Calculations on the (110) surface of MnZn2N3 in Cmc21 (9.4 Å film) with DFT (PBEsol) (remark: not the ground state) yield a surface formation energy of 1.51 J/m². Calculations on the (100) surface of Zn₃Sr in C2/m, monoclinic (15.2 Å film) with r²SCAN+rVV10 yield a surface formation energy of 0.88 J/m². With HSE12, we obtain for the (001) surface of W₄Ta₃ in I4/mmm, tetragonal (11.3 Å film) (remark: doubtful: it includes the strain energy of another functional's geometry) a surface formation energy of 3.52 J/m². With PET-OMat-S (machine-learned potential), we obtain for the (001) surface of Au₂PdHf in Pmmn, orthorhombic (15.0 Å film) a surface formation energy of 1.14 J/m². With r2SCAN meta-GGA, we obtain for the (010) surface of ordered Cs₀.₂Rb₀.₈F in C2/m, monoclinic (6.0 Å film) a surface formation energy of 0.38 J/m². Calculations on the (110) surface of TaZrHf₂Si₂ in Fmm2, orthorhombic (6.7 Å film) with DFT (PBEsol) yield a surface formation energy of 2.52 J/m². With r²SCAN+D3(BJ)-ATM, we obtain for the (001) surface of NaScGe2O6 in C2/c (10.7 Å film) a surface formation energy of 1.42 J/m². With HSE06 hybrid DFT, we obtain for the (11-20) surface of PtLuP in P-6m2, hexagonal (6.1 Å film) (remark: doubtful: it includes the strain energy of another functional's geometry) a surface formation energy of 1.51 J/m².